First-principles data

Ca5PdAg4 [P4/mmm] | TM | average DOS within approximately ±0.2 eV of the Fermi level 0.636 states/eV per atom
SrMgPd2 [R-3m] | DFT (r2SCAN) | average DOS within approximately ±0.2 eV of the Fermi level 0.384 states/eV per atom | average vF 6.377 10⁵ m/s
NbCuSn [Pnma], (001) slab, 11.8-Å-thick slab | DFT (r2SCAN) | average DOS within approximately ±0.2 eV of the Fermi level 0.475 states/eV per atom
Ca6Pd5Ag, thin (010)-oriented layer, ~15 Å thick ({110} of the parent cubic lattice), outermost Ca replaced by Sr | DFT (r2SCAN) | average DOS within approximately ±0.2 eV of the Fermi level 0.293 states/eV per atom
Ti3Nb3GeSi2, (10-10) film, about 12 Å thick (on the ordered crystal's own axes), with Pt for the outermost Si | DFT (r2SCAN) | average DOS within approximately ±0.2 eV of the Fermi level 0.796 states/eV per atom
MgGa2Al2 [I4/mmm] | PBEsol+D3(BJ) | average DOS within approximately ±0.2 eV of the Fermi level 0.304 states/eV per atom
ScTiN [Pnma], (010) slab, 9.4-Å-thick slab | hybrid DFT (HSE06) | average DOS within approximately ±0.2 eV of the Fermi level 0.510 states/eV per atom
Hf2N [P-3m1], (10-10) surface, 11.1 Å film | r2SCAN+SOC | average DOS within approximately ±0.2 eV of the Fermi level 0.840 states/eV per atom
MgHfSb [P4/nmm], (001) slab, 22.0-Å-thick slab | DFT (PBEsol) | average DOS within approximately ±0.2 eV of the Fermi level 0.301 states/eV per atom
LaAl2C2 [P-3m1], (10-11) slab, 11.0-Å-thick slab | DFT (r2SCAN) | average DOS within approximately ±0.2 eV of the Fermi level 0.258 states/eV per atom
anti-rutile Ti2N, (110) slab, 3.5-Å-thick slab | DFT (PBEsol) | average DOS within approximately ±0.2 eV of the Fermi level 0.846 states/eV per atom
CaPtGe [P-62m] | DFT (r2SCAN) | average DOS within approximately ±0.2 eV of the Fermi level 0.375 states/eV per atom
MgY2Ag [P4/mmm], (110) surface, 7.8 Å film | HISS | average DOS within approximately ±0.2 eV of the Fermi level 0.934 states/eV per atom
Ni7Zn3 [C2/m] | HISS (remark: doubtful: the run may have ended in a false, metastable or unconverged electronic or spin state) | average DOS within approximately ±0.2 eV of the Fermi level 0.236 states/eV per atom | spin polarization ratio near the Fermi energy -20.93 % | maximum site-projected spin moment 0.981 Bohr magnetons
PdZrMoSe6 [Cm] | MS1 | average DOS within approximately ±0.2 eV of the Fermi level 0.228 states/eV per atom
TiWCu, thin (100)-oriented layer, film thickness ~8 Å, plane indexed on the ordered lattice, Ni replacing the outermost Cu atoms | DFT (PBEsol) | average DOS within approximately ±0.2 eV of the Fermi level 0.961 states/eV per atom